| Crystal | Space group | System | Functional | Remark | γ_surf [J/m2] | experiment |
|---|---|---|---|---|---|---|
| SiC | P3m1 | (11-20) surface, 9.3 Å film | PBEsol | - | 2.72 | SiC (hexagonal, P63mc): mean surface energy 3 J/m² |
| AuIn2Sb2 | P2/c | (001) surface, 11.4 Å film | PBE+D3(BJ) | doubtful: it includes the strain energy of another functional's geometry | 0.67 | - |
| (010) N1 Na1 O2 surface | Imm2, orthorhombic | 5.5 Å thick film | r2SCAN | doubtful: it includes the strain energy of another functional's geometry | 0.37 | - |
| indium gallium aluminum phosphide InGaAlP3 | Imm2, orthorhombic | (010)-oriented surface, 5.9 Å thick film | BLYP+D3 | doubtful: it includes the strain energy of another functional's geometry | 1.00 | - |
| (001) rutile GeO2 surface | - | 5.8 Å thick film | PBE+D3 | doubtful: it includes the strain energy of another functional's geometry | 1.24 | - |
| Li4GeSiS6 | Cm | (010) surface, 5.9 Å film | PBE+D3 | doubtful: it includes the strain energy of another functional's geometry | 0.42 | - |
| niobium tungsten chromium nitride NbWCr2N2 | P4/nmm, tetragonal | (100)-oriented surface, 4.5 Å thick film | r2SCAN | doubtful: it includes the strain energy of another functional's geometry | 3.12 | - |
| Cu-Al compound CuAl5 | Cmmm, orthorhombic | (100)-oriented surface, 3.9 Å thick film | PET-MAD-S 1.6 (machine-learned potential) | - | 1.15 | - |
| strontium hydride SrH2 | Fm-3m, cubic | (111)-oriented surface, 13.5 Å thick film | PBE | - | 0.30 | - |
| titanium tantalum silicide TiTaSi2 | Immm, orthorhombic | (100)-oriented surface, 8.9 Å thick film | PBE | - | 2.00 | - |
| (100) TiO2-B surface | - | 5.8 Å thick film | BLYP | doubtful: it includes the strain energy of another functional's geometry | 0.32 | TiO2 (rutile, P42/mnm): mean surface energy 2.2 J/m² (anhydrous surface) |
| orthorhombic tridymite (SiO2) | C2221 | (110) surface, 4.4 Å film | PET-OMat-S (machine-learned potential) | - | 0.54 | SiO2 (amorphous): mean surface energy 0.27 J/m² (surface enthalpy) |
| (001) bcc Mo surface | - | 6.3 Å thick film | r2SCAN+rVV10 | doubtful: it includes the strain energy of another functional's geometry | 3.79 | Mo (Im-3m): mean surface energy 2.6 J/m² |
| TaNbW2Mo2 | Amm2 | (010) surface, 6.8 Å film | PBEsol | - | 3.18 | - |
| TaNbC2 | P-6m2 | (11-20) surface, 11.0 Å film | r2SCAN | doubtful: it includes the strain energy of another functional's geometry | 2.40 | - |
| lanthanum nickel sulfide La2NiS4 | I4/mmm, tetragonal | (100)-oriented surface, 4.7 Å thick film | MACE-MPA-0 (machine-learned potential) | - | 0.36 | - |
| (110) chalcopyrite AgInSe2 surface | - | 8.6 Å thick film | r2SCAN+D3(BJ)-ATM | - | 0.44 | - |
| tantalum germanide TaGe2 | Fddd, orthorhombic | (001)-oriented surface, 8.9 Å thick film | PBE | doubtful: it includes the strain energy of another functional's geometry | 1.51 | - |
| indium gallium arsenide InGa4As5 | R3m, rhombohedral | (11-20)-oriented surface, 8.3 Å thick film | MACE-MPA-0 (machine-learned potential) | - | 0.50 | - |
| MgCdS2 | P3m1 | (11-20) surface, 12.2 Å film | PBEsol | - | 0.49 | - |
| chromium platinum telluride CrPtTe2 | P-3m1, trigonal | (11-20)-oriented surface, 4.2 Å thick film | PBEsol | - | 0.35 | - |
| Ag2Ni3Sn2 | C2/m | (001) surface, 5.1 Å film | r2SCAN | doubtful: it includes the strain energy of another functional's geometry | 1.20 | - |
| thallium gallium aluminum phosphide TlGaAlP3 | Imm2, orthorhombic | (010)-oriented surface, 8.0 Å thick film | PBE | - | 0.63 | - |
| (110) Ge2 Si2 Ti1 V1 surface | F222, orthorhombic | 8.4 Å thick film | PBE | - | 1.91 | - |